[r2SCAN] Cd3Mg (Pm-3m): elastic shear modulus = 13 GPa, Young's modulus E = 36 GPa; vs lab value: Cd3Mg (P63/mmc): shear modulus = 11 GPa (Voigt average from measured stiffnesses)
[r2SCAN+U] Na3CaFe2P3O12 (C2/m): elastic shear modulus = 45 GPa, Young's modulus E = 116 GPa
[r2SCAN+rVV10] MgCaTe2 (P-3m1): elastic shear modulus = 28 GPa, Young's modulus E = 69 GPa
[r2SCAN+U] V6Cu5Cs12O24 (C2/m): elastic shear modulus = 8 GPa, Young's modulus E = 22 GPa
[r2SCAN+U] γ-V2CoO6 (P-1): elastic shear modulus = 55 GPa, Young's modulus E = 140 GPa
[r2SCAN] Cu2Mg (P63/mmc): elastic shear modulus = 42 GPa, Young's modulus E = 110 GPa; vs lab value: Cu2Mg (Fd-3m): shear modulus = 36 GPa (Voigt average from measured stiffnesses)
[r2SCAN] Zr3O2 (R-3c): elastic shear modulus = 109 GPa, Young's modulus E = 274 GPa
[r2SCAN] NaLiSrMgF6 (P21): elastic shear modulus = 30 GPa, Young's modulus E = 79 GPa
[r2SCAN] Si (Imma): elastic shear modulus = 63 GPa, Young's modulus E = 154 GPa; vs lab value: Si (Fd-3m): shear modulus = 66.5 GPa, Young's modulus = 160 GPa (298 K)
[PBEsol] Tc4Mo3Ge (Im-3m): elastic shear modulus = 95 GPa, Young's modulus E = 256 GPa
[r2SCAN] HgMg2S3 (Fdd2): elastic shear modulus = 19 GPa, Young's modulus E = 51 GPa
[r2SCAN+U] Ti2GdLaO7 (P21): elastic shear modulus = 79 GPa, Young's modulus E = 203 GPa